Calculated properties

Formula	Space group	Case	Theory	Remark	Result
[Hg(C2H3O2)(OH)(H2O)2] in water	-	distorted seesaw, singlet, ligand bound by 1 carboxyl O; ligand, in any protonation state: acetate	ωB97M-V/SMD//B3LYP-D4 with no outer waters	-	IAO charge on Hg 1.35 e; intrinsic atomic orbital charge on the acetate ligand -0.72 e; IAO charge on the hydroxide ligand -0.66 e; mean IAO charge of the aqua ligands 0.02 e; maximum hydrogen IAO charge 0.419 e
H adsorbed as a single atom on NiAl(110) with Al/Ni termination and 6.4 NH units per nm² preadsorbed	-	cell cross-section 0.94 nm^2	r2SCAN+rVV10//rev-vdW-DF2	the same calculation in rev-vdW-DF2 missed its lab check on clean surfaces	E_f [reference species: H2(g)] -0.55 eV; adsorption energy relative to that on the clean surface (positive = destabilized) -0.10 eV
amorphous In-Ga-Zn-O (In:Ga:Zn = 1:3:6)	-	O atom (bonded to 1 In and 2 Zn; 3.44 Å from the defect) at interstitial H (charge -1; as a hydroxyl; nearest metals Ga at 2.3 Å, Zn at 2.3 Å, Zn at 2.6 Å, Zn at 2.7 Å and Zn at 2.8 Å)	r2SCAN	not checked against measurements; a learned potential made the glass; metals trap two of the electrons, and in HSE06 such forms are almost never as stable as charge +1; without the cell's charged background, about 0.2 eV higher per unit of positive charge; with the core hole its sign may differ	initial-state O 1s binding energy relative to the average for oxygen in the defect-free film -0.54 eV; initial-state O 1s core-level binding energy shift relative to the same atom in the defect-free structure -0.32 eV
Ni2Al3	P-3m1	Pt migration by the vacancy mechanism, on Ni's site, paired with a vacancy of Ni	r2SCAN	-	QTAIM charge of Pt in the ground-state configuration -4.07 e; magnetic moment of the platinum atom in the minimum-energy configuration 0 μ_B; relaxation volume in the lowest-energy state 5.3 Å³; shortest Pt-Al distance in the lowest-energy state 2.46 Å; shortest Pt-Ni distance in the lowest-energy state 2.75 Å
amorphous In-Zn oxide (In:Zn = 2:1)	-	O atom (of a hydroxyl; neighbours In at 2.13 Å (which has 5 O), Zn at 2.25 Å (4 O), In at 2.28 Å (6 O); H at 1.018 Å; 1.02 Å from the defect) at interstitial H (charge +1; as a hydroxyl; nearest metals In at 2.5 Å, In at 2.6 Å, Zn at 2.7 Å, In at 2.8 Å and Zn at 2.9 Å), 1 eV broadening, energy scale calibrated to ZnO's measured peak	LAK with a full core hole on r2SCAN geometries	such values missed their lab check; a learned potential made the glass	E_onset (O K-edge, σ = 0.25 Mb) 532.87 eV; intensity-weighted mean energy of the O K-edge absorption (528–548 eV) 539.43 eV; position of the 1st of 2 absorption peaks at the O K edge 534.8 eV; E_peak (O K-edge XAS, 2nd of 2 peaks) 539.7 eV
β-Si3N4 (0001) facet functionalized with NH2 at 6.0/nm² and NH at 6.0/nm²	-	C atom (in a molecule with no bond to the surface; bonded to 2 H, C and Ru; one of 2 alike) of intact adsorbed (2,4-dimethylpentadienyl)(ethylcyclopentadienyl)ruthenium, adsorbate coverage of 0.67 per nm²	r2SCAN+rVV10	-	shortest C-H bond distance 1.08 Å; maximum C–H bond length 1.09 Å; C–C bond length 1.43 Å; C–Ru bond length 2.17 Å; vertical offset Δz from the highest non-H atom of the pre-adsorption surface 3.1 Å
amorphous In-Ga-Zn oxide (In:Ga:Zn = 5:1:6)	-	O atom (of a hydroxyl; neighbours In at 2.06 Å (which has 6 O), In at 2.42 Å (5 O); H at 0.983 Å; 0.98 Å from the defect) at interstitial H (charge +1; as a hydroxyl; nearest metals Ga at 2.4 Å, In at 2.6 Å, Zn at 2.9 Å, In at 3.1 Å and In at 3.2 Å)	r2SCAN with half a core hole	such values missed their lab check; a learned potential made the glass	O K-edge absorption onset shift relative to the same atom without the defect 1.05 eV; O K-edge XANES centroid shift (same atom, with defect minus without) 1.08 eV
monoclinic indium gallium zinc oxide (InGaZnO4)	P2/m	indium vacancy paired with silicon replacing gallium, ordered cation arrangement, at the In site with 6 O nearest neighbours, mean distance 2.19 Å, net magnetization 2 μB in charge state 0 and 1 μB in charge state -1	r2SCAN	one charge is never the lowest (negative U); the same atoms are lower as another defect; this method missed its lab check	acceptor ionization energy (0/-) 0.21 eV; (0/-) charge transition level below the CBM 1.58 eV
monoclinic hafnium(IV) oxide	-	tungsten replacing hafnium paired with carbon replacing oxygen, charge -1, spin 1/2, on the O site with 4 Hf at a mean 2.20 Å, about C1 symmetry, nucleus: O with 1 W at 2.00 Å and 2 Hf at 2.05 to 2.12 Å, 2.0 Å from the atom with the most spin	HSE06	-	¹⁷O A-tensor eigenvalue of smallest magnitude 8.17 MHz; principal component of A(¹⁷O) with the second-largest magnitude -8.81 MHz; largest-magnitude principal value of the ¹⁷O hyperfine tensor 10.7 MHz; core-polarisation term of the isotropic ¹⁷O HFCC 3.05 MHz
amorphous In-Ga-O with In:Ga = 1:1	-	Ga atom (bonded to 4 O; 3.06 Å from the defect) at interstitial H (charge -1; as a hydroxyl; nearest metals Ga at 2.3 Å, Ga at 2.6 Å, In at 2.6 Å, In at 2.9 Å and Ga at 3.1 Å)	r2SCAN	not checked against measurements; a learned potential made the glass; metals trap two of the electrons, and in HSE06 such forms are almost never as stable as charge +1; includes a lasting rearrangement of the glass; without the cell's charged background, about 0.2 eV higher per unit of positive charge; with the core hole its sign may differ	initial-state Ga 1s binding energy relative to the average for gallium in the defect-free film 0.68 eV; initial-state Ga 1s core-level binding energy shift relative to the same atom in the defect-free structure 0.08 eV
regular Si atom (as a self-trapping site) near the interface of amorphous HfO2 on amorphous SiO2	-	2.2 Å deep in the a-SiO2 layer measured from interface 1, bonded to 4 O	HSE06	one site in one model; this method missed its lab check	(0/-2) charge transition level above the VBM of amorphous HfO2 5.54 eV; (0/-2) charge transition level below the CBM of amorphous HfO2 0.02 eV; (0/-2) charge transition level above the VBM of amorphous SiO2 6.35 eV; (0/-2) charge transition level below the CBM of amorphous SiO2 1.13 eV
amorphous In-Ga-Zn-O (In:Ga:Zn = 3:1:1)	-	In atom (bonded to 6 O; 3.85 Å from the defect) at an O vacancy (charge 0; the missing O was bonded to 2 In and 2 Zn; nearest metals Zn at 1.4 Å, Zn at 1.5 Å, In at 2.4 Å, In at 2.6 Å and Zn at 3.6 Å)	HSE06 on r2SCAN geometries	such values missed their lab check, which had only other elements; a learned potential made the glass	¹¹⁵In nuclear quadrupole coupling constant (C_Q) 154 MHz
zinc-blende gallium monoarsenide	-	silicon replacing arsenic paired with gallium on the arsenic site, charge 0, spin 1/2, about C1 symmetry, nucleus: As with 4 Ga at 2.45 to 2.47 Å, 4.04 Å from the atom with the most spin	PBEsol on HSE06 geometries	sensitive to the k-mesh	eQV_zz/h at the ⁷⁵As nucleus 12.2 MHz; local spin population from Voronoi analysis 0.053 electrons
two WSSe layers sliding from AbA BcB to AbA CaC stacking, the top one S-W-Se and the bottom one Se-W-S from below	-	-4% equibiaxial strain, bottom-up stacking notation, uppercase anions	HSE06-D3(BJ) on r2SCAN+rVV10 geometries	not checked against measurements	change in the electrostatic potential rise from the vacuum below to the vacuum above 93.7 mV; switchable 2D polarisation (half the magnitude of the change in vertical dipole per unit area) 0.415 pC/m
2H-MoS2	P63/mmc	O on S's site next to O on S's site, 2H polytype, at the measured lattice, charge 0, D3h symmetry, local vibrational mode: the 3rd highest of 4, shared by the defect's O and O, 2-fold degenerate	r2SCAN	may lie within the host's longitudinal optical band	KE(O)/KE(mode) for one of the defect's two O atoms 0.42; mode kinetic energy fraction on the second of the defect's two O atoms 0.41; kinetic energy fraction of the mode localised on the largest contributor of the 3 Mo neighbours at 2.06 Å from the defect O 0.05; 2nd largest fractional contribution to the mode kinetic energy among the 3 Mo neighbours 2.06 Å away from the O of the defect 0.05; 3rd highest kinetic energy distribution (KED) fraction among the 3 molybdenum atoms 2.06 Å from the defect's oxygen 0.05
amorphous In-Zn oxide (In:Zn = 1:2)	-	Zn atom (bonded to 4 O; 3.79 Å from the defect) at interstitial H (charge -1; as a hydroxyl; nearest metals In at 2.4 Å, Zn at 2.5 Å, Zn at 2.5 Å, In at 2.6 Å and Zn at 3.4 Å)	r2SCAN	not checked against measurements; a learned potential made the glass; it may ionize in a larger cell; metals trap two of the electrons, and in HSE06 such forms are almost never as stable as charge +1; without the cell's charged background, about 0.2 eV higher per unit of positive charge; with the core hole its sign may differ	initial-state Zn 1s binding energy relative to the average for zinc in the defect-free film -0.22 eV; initial-state Zn 1s core-level binding energy shift relative to the same atom in the defect-free structure -0.22 eV
thermal ALD of RuAl on Al/Ru-terminated RuAl(110) from Ru(dmbd)(CO)3, then AlH(CH3)2	-	doses: 10 Pa for 2 s then 100 Pa for 10 s, with 5 s purges, dmbd: 2,3-dimethylbutadiene	a mean-field microkinetic model on optB88-vdW//rev-vdW-DF2 (worse than guessing on published processes)	this model missed its lab check; the model has no sink for the precursor's carbon, so any that stays limits growth; no growth of RuAl, with solid C favoured; that may be false, as this functional puts deposition too far uphill; the co-reactant alone keeps depositing its own metal	net Al atom uptake per ALD cycle at 100 °C 0.22 atoms/nm²; net Ru atom uptake per ALD cycle at 100 °C 0.00 atoms/nm²
zinc-blende indium monophosphide	-	gallium replacing phosphorus, charge 0, spin 1, about C3v symmetry, nucleus: P with 4 In at 2.56 to 2.57 Å, 4.18 Å from the atom with the most spin, mean of 6 alike	PBEsol on HSE06 geometries	the ground state is unsure	local spin population from Voronoi analysis 0.073 electrons
Pd diffusion along the coincidence interface of Cu(111) with Ru(0001)	-	13:12 surface unit cells, twist angle 16.1°, in-plane strain in Ru of -2.7% and -2.7%	PBEsol	the same calculation in r2SCAN missed its lab check; an idealized interface	energy barrier for migration along [-101] of the pair formed by Pd on a Cu site and a Cu vacancy 0.84 eV; energy barrier for migration along [1-21] of the pair formed by Pd on a Cu site and a Cu vacancy 0.84 eV
amorphous In-Ga oxide (In:Ga = 2:1)	-	Ga atom (neighbours O at 1.83, 1.83, 1.87 and 1.94 Å; nearest metal In at 3.20 Å), defect-free, quenched sample 7	LAK ΔSCF on r2SCAN geometries	not checked against measurements; a learned potential made the glass	EB(Ga 2p) − ⟨EB(Ga 2p, defect-free film)⟩ 0.06 eV
gaseous TePh2	-	name: diphenyltellurium	binary-encounter-Bethe (BEB) theory on Hartree-Fock orbitals with an ωB97M-V threshold	not checked against measurements	peak position of the electron-impact ionization cross section 69 eV
pre-reactive complex in the gas-phase insertion reaction of WO2Cl2 with GeH2 to give WO2(GeH2Cl)Cl	-	spin multiplicity 1	PW6B95-D3(BJ)//ωB97X-D3(BJ)	not checked against measurements	relative enthalpy ΔH at 298 K (isolated reactants taken as zero) -100.6 kJ mol⁻¹
h-boron nitride	-	oxygen replacing nitrogen paired with boron on the nitrogen site, at the measured lattice, charge +1, atom: B with 3 B at 1.59 to 1.61 Å, part of the defect	r2SCAN	-	QTAIM atomic charge of B in the ground state 0.69 e
the gas-phase ion-pair formation e⁻ + TiEt4 → TiEt3⁺ (rearranged) + C2H5⁻ + e⁻	-	-	B2GP-PLYP-D3(BJ)//ωB97X-D3(BJ)	not checked against measurements	thermochemical threshold at 0 K 8.30 eV
oxygen vacancy with added nitrogen near the interface between Si4O5N2 and (001) silicon	-	0.3 Å deep in a-Si4O5N2, measured from interface 1	HISS	one site in one model; not checked against measurements	passivation reaction energy referenced to molecular N2 (EF at Si mid-gap, negative = exothermic) -0.52 eV; ΔE_rxn for passivation (NH3 in, 3/2 H2 out, EF at Si midgap, neg. = exothermic) 0.71 eV
m-zirconium(IV) oxide	-	hydrogen at an interstitial site paired with aluminum replacing zirconium, charge -1, spin 1/2, about C1 symmetry, nucleus: Zr with 7 O at 2.07 to 2.32 Å, 3.32 Å from the atom with the most spin	DD-PBE0 on HSE06 geometries	hardly checked against measurements for such a metal; this charge is never the stable one; much of the isotropic part may be the PAW potential's error; the isotropic part is numerically unsure by about 3 MHz; the orbital term is left out, and may be large; the isotropic part lacks core polarization	⁹¹Zr isotropic hyperfine coupling constant 15.1 MHz
gaseous LiCp	-	name: (cyclopentadienyl)lithium	binary-encounter-Bethe (BEB) theory on G0W0 levels//ωB97X-D3(BJ)	this method missed its lab check	maximum total electron-impact ionization cross section 14.6 Å²
zinc-blende SiGe	F-43m	interstitial W, an ordered alloy, charge +1, spin 1/2, about C3v symmetry, nucleus: Si with 4 Ge at 2.40 to 2.51 Å and 1 W at 2.44 Å, 2.44 Å from the atom with the most spin, mean of 3 alike	HSE06	sensitive to the k-mesh; the isotropic part lacks core polarization	weakest principal silicon-29 hyperfine coupling 5.93 MHz; ²⁹Si A-tensor principal component of second-largest magnitude 9.01 MHz; ²⁹Si A-tensor eigenvalue of greatest magnitude 9.16 MHz
Nb at the coincidence interface of Ir(111) with Ti-terminated TiN(111)	-	one solute atom per 1.02 nm², matched at 16:13 surface cells, rotated by 13.9°, TiN strained by 0.8% and 0.8%	r2SCAN	this method missed its lab check; an idealized interface, with no sites tried inside the TiN; the conductor would break within itself first	change in Griffith work of interfacial separation per solute atom (Rice-Wang, negative if embrittling), solute on the iridium fracture surface -0.48 eV; ΔW_sep per unit area, solute staying with the Ir slab on separation -0.08 J m⁻²
hydroxylated anatase TiO2(001), with 4.7 terminal OH per nm²	-	O atom (in C11H19O2Ti; bonded to C and Ti) of the adsorbed product of the step O-Ti(C5Me5)(OMe)2* + H2O → O-Ti(C5Me5)(OH)(OMe)* + MeOH (earlier: Ti(C5Me5)(OMe)3 binds at O-H and loses OMe as MeOH), coverage 0.78 per nm²	r2SCAN on r2SCAN+rVV10 geometries	the real surface's full reconstruction is left out; the product may have lower forms	Q_Bader of O (ground state) -1.12 e; O Bader charge (core-hole state, incl. hole charge) -0.69 e; core-hole-induced increase in the adsorbate's Bader electron count (overestimates CT) 0.18
amorphous In-Ga-Zn-O (In:Ga:Zn = 10:1:1)	-	Ga atom (neighbours O at 1.80, 1.82, 1.84 and 1.94 Å; nearest metal In at 3.01 Å; 2.23 Å from the defect) at an O vacancy (charge +2; the missing O was bonded to 3 In and 1 Ga; nearest metals Ga at 2.2 Å, In at 2.3 Å, In at 2.8 Å and Ga at 3.9 Å)	HSE06 on r2SCAN geometries	such values missed their lab check; a learned potential made the glass; includes a lasting rearrangement of the glass	C_Q(⁷¹Ga) 26.9 MHz; electric-field-gradient (EFG) asymmetry η 0.56
heavily doped InGaZnO4 (R3m) in which 1.4×10²¹ phosphorus atoms per cm³ replace 11.1% of the zinc atoms	-	crystalline, separate Ga and Zn layers, periodic dopants (q = 0, site sym. m), undoped r2SCAN cell, w/o SOC	TASK on r2SCAN geometries	not checked against measurements; the host is distorted throughout the cell; another form is close in energy, and other methods may prefer it	impurity potential seen by electrons 1.51 eV from EC at a crystal momentum transfer of 0.73 Å⁻¹ (rms matrix element × V_cell) 29 eV Å³